[the learned potential PET-OMATPES, at its own relaxed structure and not DFT's] CsMn2SbBr2 in P-1: volume in a learned potential, at its own relaxed structure = 33.09 Å³ per atom, formation energy in a learned potential, at its own relaxed structures = -1.042 eV per atom, energy above rivals in a learned potential, at its own relaxed structures = 104 meV per atom
[the learned potential PET-OMATPES, at its own relaxed structure and not DFT's] monoclinic CoSc₂VN₄ in P2₁/c, #14: volume in a learned potential, at its own relaxed structure = 9.93 Å³ per atom, formation energy in a learned potential, at its own relaxed structures = -1.309 eV per atom, energy above rivals in a learned potential, at its own relaxed structures = 102 meV per atom